Simulation summary

compound & functional & remark & SD over sites of the lowest one-hop proton transfer barrier to another O, charge state +1 [eV] \\
\hline
interstitial hydrogen in amorphous indium antimony oxide (In:Sb = 5:1) & HISS & a learned potential made the glass; not checked against measurements & 0.18 \\